DFT results

## gas-phase dissociation BMe2(Me-amd) → BMe(Me-amd) + CH3, Me-amd: N,N'-dimethylacetamidinato
ωB97M-V//ωB97X-D3(BJ) results
remark: not checked against measurements
bond dissociation energy (BDE) at 0 K: 3.44 eV

## H interstitial near where Al2O3 meets the (0001) face of Al0.25Ga0.75N, depth 0.9 Å in Al0.25Ga0.75N from interface 2 (N-polar (000-1) Al0.25Ga0.75N/Al2O3), q = +1: bonded to 1 N, q = -1: bonded to 2 Al
hybrid DFT (HSE06) results
remark: one site in one model; its depth differs with its charge; this method missed its lab check; includes rebonding
mass-weighted atomic displacement on charge capture or emission, ΔQ (+1/-1): 6.8 amu^½ Å

## amorphous In-Ga-Zn oxide (In:Ga:Zn = 5:1:6), O atom (bonded to 1 In and 3 Zn; 3.28 Å from the defect) at an O vacancy (charge +2; the missing O was bonded to 1 In, 1 Ga and 2 Zn; nearest metals Zn at 1.9 Å, Zn at 2.2 Å, Ga at 2.4 Å, In at 2.6 Å and Zn at 3.1 Å)
HSE06 on r²SCAN geometries results
remark: such values missed their lab check; a learned potential made the glass
¹⁷O C_Q: -2.35 MHz

## cubic Y2O3 in Ia-3, No. 206, cobalt in an interstitial position
DD-RSH-CAM results
nearest-neighbour Co–O distance, charge state -1: 1.84 Å
nearest-neighbour Co–O distance, charge state -3: 1.94 Å

## α-cristobalite SiO2(101) surface with 4.9 single silanol groups per nm², band of the O-H stretch of weakly hydrogen-bonded OH bonded to Si (the higher in wavenumber of 2 such; one mode per cell) at the reacting site before the step Mg-O-H* + Hf(NMe2)4 → Mg-O-Hf(NMe2)3* + HNMe2 (earlier: MgCp2 binds at O-H and loses Cp as CpH, then H2O replaces the grafted group's Cp with OH, releasing CpH), cell area 1.6 nm²
rev-vdW-DF2 results
remark: other bonds also changed, which the equation doesn't show
d_avg of the bonds involved in the stretching mode: 0.981 Å

## amorphous In-Zn oxide (In:Zn = 1:1), O atom (bonded to 3 In and 1 Zn; 3.03 Å from the defect) at an O vacancy holding one H (charge -1; as H on metal; the missing O was bonded to 1 In and 2 Zn; nearest metals Zn at 1.7 Å, In at 1.9 Å, Zn at 2.0 Å, Zn at 3.1 Å and Zn at 3.4 Å)
DFT (r2SCAN) results
remark: such values missed their lab check; a learned potential made the glass; it may ionize in a larger cell; metals trap two of the electrons, and in HSE06 such forms are almost never as stable as charge +1
¹⁷O C_Q: -2.36 MHz
electric-field-gradient (EFG) asymmetry η: 0.38

## the reaction MoCp2Cl2* + Al(CH3)2* → MoCp2Cl* + Al(CH3)2Cl* on Mo(110)
harmonic transition-state theory on RPBE//rev-vdW-DF2 results
remark: an adsorbate's ring lies on the surface, and has nearly left its metal; only an estimate, as no saddle converged
log10 kb (s⁻¹ per site, unit coverages) at 300 °C: -14.0

## monoclinic HfO2 in P2_1/c, No. 14, scandium-on-hafnium substitution neighboring a scandium-on-hafnium substitution, most stable configuration of each charge state
DFT (r2SCAN) results
remark: not checked against measurements
minimum principal component of the elastic dipole tensor for q = 0 (positive = expansive): -3.8 eV
median of the three elastic dipole tensor eigenvalues for the defect with charge 0 (positive when the crystal tends to expand): 0.4 eV
elastic dipole tensor, max. principal value (q = 0, > 0 for expansion): 5.4 eV

## Eu-doped, O-deficient tetragonal Hf0.5Zr0.5O2 (P42/nmc) with Eu on 12.5% of cation sites and compensating vacancies on 3.12% of O sites, fully relaxed, single Hf14Zr14Eu4O62 SQS
r²SCAN+rVV10 results
remark: the tetragonal cell is distorted, and is tetragonal only on average; nearer to cubic than to tetragonal
V per cation: 33.91 Å^3

## H-terminated Si(100)-(2×1) (one H per dimer atom), band of the Si-N stretch of N bonded to two C and Si (mixed with the N-C stretch of CH3 bonded to N; N-C stretch of CH2 bonded to C and N; one mode per cell) at the reacting site after the step Si-H* + Hf(NEtMe)4 → Si-NEtMe* + HfH(NEtMe)3, cell area 1.2 nm²
rev-vdW-DF2 results
remark: not checked against measurements; the product may have lower forms
IR intensity per cell from the dynamic dipole normal to the surface: 5.9 km/mol

## V at the Mo/TiN coincidence phase boundary, (110) plane of Mo against the Ti-terminated (111) plane of TiN, 1 solute per 0.98 nm², 14:13 surface unit cell match, twist angle 0.8°, TiN strain 0.2% and -2.7%
DFT (r2SCAN) results
remark: this method missed its lab check; an idealized interface, with no sites tried inside the TiN
solute-induced change in the work of separation per solute atom in the Rice-Wang model, solute on the Mo side after fracture (negative = embrittling): -0.14 eV
ΔW_sep (solute on the Mo fracture surface): -0.02 J m⁻²

## metal-insulator-metal stack of monoclinic (010) ZrO2 with (001) TiN electrodes and an additional oxygen dose of 5.5 × 10¹⁴ atoms/cm², N atom (bonded to 6 Ti at 2.04 to 2.26 Å; 2.0 Å from the defect's centre; 4.3 Å into the electrode from the electrode's other outer plane) at interstitial H (3.3 Å into the electrode from the electrode's outer plane) in a stack
LAK ΔSCF on r²SCAN geometries results
remark: atoms' shifts narrowly missed their lab check; one small model of the interface; a lower structure may be missing
change in the same atom's N 1s binding energy on introducing the defect: -0.20 eV

## amorphous multicomponent oxide with In, Ga and Zn cations in a mole ratio of 1:3:2, O atom (bonded to 1 In and 3 Zn; 3.96 Å from the defect) at interstitial H (charge +1; as a hydroxyl; nearest metals Ga at 2.4 Å, In at 2.5 Å, In at 2.5 Å, Zn at 2.7 Å and Ga at 2.9 Å)
HSE06 on r²SCAN geometries results
remark: such values missed their lab check; a learned potential made the glass
¹⁷O C_Q: -2.49 MHz

## polar orthorhombic (Pca21) Hf0.5Zr0.5O2 with Mg on 6.25% of the cation sites and Nb on 12.5% of the cation sites, stress-free, one quasi-random Hf13Zr13Nb4Mg2O64 cell
r²SCAN+rVV10 results
remark: not checked against measurements
a lattice parameter: 5.238 Å
unit-cell edge b: 5.008 Å
unit-cell edge c: 5.045 Å

## theta-Al2O3, gallium-on-aluminum substitution neighboring a missing oxygen atom, charge -1, spin 1/2, on the Al site with 4 O at a mean 1.77 Å and the O site with 3 Al at a mean 1.79 Å, about C1 symmetry, nucleus: O with 2 Al at 1.80 to 1.84 Å and 1 Ga at 1.91 Å, 4.36 Å from the atom with the most spin
r²SCAN on HSE06 geometries results
remark: in a test radical the isotropic part was over 25% off the all-electron value
¹⁷O isotropic hyperfine coupling constant: -64.3 MHz
anisotropic part b of the ¹⁷O hyperfine interaction (A∥ = a_iso + 2b): -6.44 MHz

## reaction SiH3N(CH3)2* → SiH2N(CH3)2* + H* on Si-terminated PtSi(011) (axes b < a < c) precovered with 3.8 CH2CHCH2 per nm², surface cell area 1.58 nm²
rev-vdW-DF2 results
remark: this method missed its lab check on clean surfaces' barriers; it binds differently on the clean surface
change in transition-state energy from the clean surface, with both energies relative to the gas: 1.00 eV

## an extra O atom in amorphous Ti47N33O20, in one cell, at the highest saddle of the easiest endless path, with nearby atoms Ti 2.02, Ti 2.02, Ti 2.28 Å away, without zero-point energy
RPBE on rescaled r²SCAN geometries results
remark: not checked against measurements; a cell of the glass isn't fully settled; the settled glass's own saddles weren't calculated, which makes the barrier unsure; one hop may have a higher saddle; exchange with the host's own atoms wasn't searched, and may be easier; for H in metallic glasses such barriers are mostly above the measured ones; a learned potential made the glass
activation energy for permeation per atom relative to triplet O2 gas: -1.65 eV

## amorphous ternary oxide containing indium and gallium in a mole ratio of 2 to 1, Ga atom (with a share of the trapped electrons; neighbours O at 1.88, 1.94 and 1.95 Å; nearest metal In at 2.73 Å; 1.62 Å from the defect) at an O vacancy holding one H (charge -1; as H on metal; the missing O was bonded to 2 In and 1 Ga; nearest metals Ga at 1.6 Å, In at 1.9 Å, In at 2.4 Å, In at 3.1 Å and Ga at 3.1 Å)
LAK on r²SCAN geometries results
remark: such values missed their lab check; a learned potential made the glass; metals trap two of the electrons, and in HSE06 such forms are almost never as stable as charge +1
C_Q(⁷¹Ga): -24.3 MHz
electric-field-gradient (EFG) asymmetry η: 0.16

## reaction Co(iPr-amd)2(g) + Si2H6(g) → CoSi2(s) + 2 HiPr-amd(g) + 2 H2(g), HiPr-amd: N,N'-diisopropylacetamidine, iPr-amd: N,N'-diisopropylacetamidinate
RPBE//rev-vdW-DF2 results
remark: this method missed its lab check, putting depositions too far uphill
ΔEel for the reaction: -3.31 eV
reaction free energy at 200 °C with each gas at 1 bar: -4.42 eV
reaction free energy at 300 °C with each gas at 1 bar: -4.67 eV
reaction free energy at 400 °C with each gas at 1 bar: -4.92 eV

## cubic Co-Al compound CoAl in Pm-3m, No. 221, uniaxial tension along [100] superimposed on a constant hydrostatic pressure of 4 GPa, other stress components relaxed, stress and strain relative to the hydrostatic state
DFT (r2SCAN) results
remark: run without spin, though a magnetic state lies lower at the highest stress; past the first instability in r2SCAN
bond length d of the most stretched Co–Co pair at a tensile strain of 57.5%: 4.413 Å
bond length d of the most stretched Co–Co pair at a tensile strain of 60%: 4.483 Å
bond length d of the most stretched Co–Co pair at a tensile strain of 62.5%: 4.553 Å
bond length d of the most stretched Co–Co pair at a tensile strain of 65%: 4.623 Å
bond length d of the most stretched Co–Co pair at a tensile strain of 67.5%: 4.693 Å
bond length d of the most stretched Co–Co pair at a tensile strain of 70%: 4.763 Å

## WS2 (2H polytype, P63/mmc) containing 7.7×10²⁰ C atoms per cm³ on 2.08% of its S lattice sites, layered crystal in bulk form, neutral dopant superlattice, r2SCAN+rVV10 cell parameters of the undoped host, SOC excluded
TASK on r²SCAN+rVV10 geometries results
remark: not checked against measurements
calculated energy gap of the pure host crystal: 1.373 eV
calculated minimum filled-to-empty band gap E_gap of the doped material across the Brillouin-zone sampling points: 0.660 eV

## decomposition of SiH3CH3* to SiH2CH3* + H* over Co/Si-terminated CoSi(100) in the presence of coadsorbed CO (3.4 nm⁻²), surface cell area 1.17 nm²
RPBE//rev-vdW-DF2 results
forward barrier Ea,fwd, referenced to the adsorbed reactant: 0.27 eV
reverse reaction barrier with respect to separately adsorbed products: 0.37 eV
apparent activation barrier, referenced to the gas-phase reactant: -0.34 eV

## amorphous multicomponent oxide with In, Ga and Zn cations in a mole ratio of 2:1:2, In atom (bonded to 4 O; 3.59 Å from the defect) at interstitial H (charge -1; as H on metal; nearest metals In at 1.8 Å, Zn at 1.9 Å, Ga at 2.7 Å, Zn at 2.8 Å and In at 3.6 Å)
DFT (r2SCAN) results
remark: not checked against measurements; a learned potential made the glass; usually not the lowest form at this charge; includes a lasting rearrangement of the glass; without the cell's charged background, about 0.2 eV higher per unit of positive charge; with the core hole its sign may differ
initial-state In 1s binding energy relative to the average for indium in the defect-free film: 0.17 eV
initial-state In 1s core-level binding energy shift relative to the same atom in the defect-free structure: 0.08 eV

## Si dangling bond back-bonded to three N atoms near the Si3N4/GaN(1-100) interface, 5.0 Å into the amorphous Si3N4 from interface 2, total charge 0, reaction: Si• + H2 → Si-H + H
RPBE results
remark: one path at one site in one model; an end point may not be fully relaxed; the bonds that change differ from those named; not checked against measurements
reaction energy for infinitely separated reactants and products: 1.10 eV